Calculated properties

crystal, symmetry, functional, remark, highest Γ-point phonon frequency [cm^-1]
ordered Zn0.5Hg0.5Se, Cm, r²SCAN, without LO-TO splitting, 206
Pt4Pd3Al, I4/mmm, r²SCAN, without LO-TO splitting, 252